r2SCAN meta-GGA run on Na3Ga(SO4)3 [R-3] finished: 2p orbital population per O atom (occupied states) = 4.9, DOS-weighted average of E − E_VBM over occupied O 2p states = -2.68 eV
r2SCAN meta-GGA run on monoclinic Zn3In2O6 [P2_1/m] finished: 3d orbital population per Zn atom (occupied states) = 9.9, DOS-weighted average of E − E_VBM over occupied Zn 3d states = -4.30 eV, 5s orbital population per In atom (occupied states) = 0.6, DOS-weighted average of E − E_VBM over occupied In 5s states = -4.99 eV, 5p orbital population per In atom (occupied states) = 0.8, DOS-weighted average of E − E_VBM over occupied In 5p states = -3.44 eV
r2SCAN meta-GGA run on orthorhombic CaLaNi10 [Pmmm] finished: 5d orbital population per La atom (occupied states) = 2.6, normalized first moment of the occupied La 5d projected density of states about EF = -2.92 eV, 4f orbital population per La atom (occupied states) = 0.3, normalized first moment of the occupied La 4f projected density of states about EF = -1.83 eV, 3d orbital population per Ni atom (occupied states) = 8.9, normalized first moment of the occupied Ni 3d projected density of states about EF = -1.88 eV
r2SCAN meta-GGA run on rhombohedral LaMgAu4Ga2 [R-3m] finished: 4s orbital population per Ga atom (occupied states) = 1.4, normalized first moment of the occupied Ga 4s projected density of states about EF = -6.42 eV, 4p orbital population per Ga atom (occupied states) = 2.5, normalized first moment of the occupied Ga 4p projected density of states about EF = -3.42 eV
r2SCAN meta-GGA run on triclinic TlHP2O6 [P-1] finished: 6s orbital population per Tl atom (occupied states) = 1.9, DOS-weighted average of E − E_VBM over occupied Tl 6s states = -1.95 eV, 6p orbital population per Tl atom (occupied states) = 0.4, DOS-weighted average of E − E_VBM over occupied Tl 6p states = -2.96 eV, 1s orbital population per H atom (occupied states) = 0.4, DOS-weighted average of E − E_VBM over occupied H 1s states = -8.34 eV
r2SCAN+U run on tetragonal Co2Sc2O7 [I4_1/a] finished: 3d orbital population per Co atom (occupied states) = 6.9, DOS-weighted average of E − E_VBM over occupied Co 3d states = -3.36 eV, 3d orbital population per Sc atom (occupied states) = 1.1, DOS-weighted average of E − E_VBM over occupied Sc 3d states = -3.03 eV, 2p orbital population per O atom (occupied states) = 4.9, DOS-weighted average of E − E_VBM over occupied O 2p states = -2.81 eV
r2SCAN meta-GGA run on Ag2S [Cmcm] finished: 4d orbital population per Ag atom (occupied states) = 9.8, DOS-weighted average of E − E_VBM over occupied Ag 4d states = -3.54 eV, 3p orbital population per S atom (occupied states) = 4.9, DOS-weighted average of E − E_VBM over occupied S 3p states = -3.08 eV
r2SCAN meta-GGA run on rhombohedral Ba2PrSbO6 [R-3] finished: 5p orbital population per Ba atom (occupied states) = 5.9, DOS-weighted average of E − E_VBM over occupied Ba 5p states = -10.69 eV, 5d orbital population per Pr atom (occupied states) = 1.4, DOS-weighted average of E − E_VBM over occupied Pr 5d states = -2.21 eV, 5s orbital population per Sb atom (occupied states) = 0.7, DOS-weighted average of E − E_VBM over occupied Sb 5s states = -6.91 eV